NbN (space group P63mc) by DFT (PBEsol) (remark: doubtful: it includes the strain energy of another functional's geometry) -> energy relative to the P63/mmc (form 1) phase 261.6 meV atom⁻¹